With HISS, we obtain for the point defect V_O[0] (next to 4 Li and 2 Np) in Li4NpO5 (I4/m, tetragonal) (30-atom simulation cell) (remark: doubtful) a calculated widest gap near the Fermi level of 2.346 eV.